Task: estimate the DFT-r2SCAN result for tetragonal As₄BeCdGe₂ in #82.
Answer: calculated least direct gap 0.72 eV

Experimentally, ILiO3 (P63) has a band gap of 4.37 eV (298 K).
Q: What does DFT-r2SCAN give for hexagonal ILiO₃ in #173?
A: The calculated least direct gap is 4.38 eV and the calculated band gap with spin-orbit coupling is 4.19 eV.

Task: estimate the r²SCAN+U result for cubic In₂O₇V₂ in #227.
Answer: calculated least direct gap 1.08 eV

Task: estimate the DFT-r2SCAN result for spinel CdIn2O4 in Fd-3m.
Answer: calculated least direct gap 1.63 eV

Q: What does DFT-r2SCAN give for Y2ScN3 in Immm?
A: The calculated least direct gap is 0.94 eV.

Q: What does DFT-r2SCAN give for monoclinic B₂Mg₂O₅ in #14?
A: The calculated least direct gap is 6.16 eV.

Task: estimate the DFT-r2SCAN result for ferruccite (BF₄Na).
Answer: calculated least direct gap 9.38 eV

Task: estimate the DFT-r2SCAN result for Na3LiWO5 in P-1.
Answer: calculated least direct gap 3.95 eV and calculated band gap with spin-orbit coupling 3.85 eV

Q: What does r²SCAN+rVV10 give for CaIn2As2 in R-3m?
A: The calculated least direct gap is 0.30 eV.

Q: What does r²SCAN+rVV10 give for rhombohedral BiI₆InK₂ in #146?
A: The calculated least direct gap is 1.24 eV and the calculated band gap with spin-orbit coupling is 0.32 eV.

Task: estimate the r²SCAN+U+rVV10 result for monoclinic Cl₈K₂Mn₃ in #12.
Answer: calculated least direct gap 4.30 eV

Q: What does DFT-r2SCAN give for SrGaPO in P63mc?
A: The calculated least direct gap is 2.41 eV.